MoTiGe2Si2 (space group F222) was studied in PBEsol, where its ΘD (elastic) equals 551.7 K.